Simulation summary

N2O adsorbed on fluorinated monoclinic HfO2(-111), with 18.3 F per nm², coverage 0.76 per nm², intact by HSE06-D3//r²SCAN+rVV10 (remark: not checked against measurements; the surface is metastable, as it has a lower form) -> Ead (negative values indicate attraction to the surface) -0.31 eV
reaction TiH(N(CH3)2)2Cl* + H* → Ti(N(CH3)2)2Cl* + H2* on Al-terminated Al3Ti(110) by harmonic transition-state theory on RPBE//rev-vdW-DF2 (remark: the saddle is only one stage's, and another may be higher; DFT didn't follow the whole path) -> log10 k_fwd (s⁻¹ per site, unit coverages) at 200 °C 5.1, log10 k_fwd (s⁻¹ per site, unit coverages) at 300 °C 6.5, log10 k_fwd (s⁻¹ per site, unit coverages) at 400 °C 7.4, common logarithm of the rate constant of the back reaction in s⁻¹ per site, at 300 °C and unit coverages 3.1
Si₀.₅Ge₀.₅(100)(2×1) surface with one hydrogen atom bonded to each end of every dimer, F atom (in CF2; bonded to C; one of 2 alike) of reacted CF2 (inserted into a surface Ge-Si bond), coverage 0.82 per nm² by HSE06 ΔSCF on r²SCAN+rVV10 geometries (remark: one random arrangement of the alloy; other products may be lower) -> BE(F 1s) relative to E_vac of the surface prior to adsorption (single-line experimental calibration) 690.65 eV
a-InGaZnO₄ obtained at a quenching rate of 3 K ps⁻¹, O atom (bonded to 2 In, 1 Ga and 1 Zn; 3.74 Å from the defect) at an O vacancy (charge +2; the missing O was bonded to 2 In, 1 Ga and 1 Zn; nearest metals In at 2.3 Å, Zn at 2.4 Å, In at 2.4 Å, Ga at 2.7 Å and Zn at 3.2 Å) by r²SCAN (remark: not checked against measurements; a learned potential made the glass; without the cell's charged background, about 0.2 eV higher per unit of positive charge; with the core hole its sign may differ) -> O 1s BE shift (initial state only) vs. mean O BE of the defect-free film 0.23 eV, initial-state ΔBE(O 1s) vs. the same atom without the defect 0.03 eV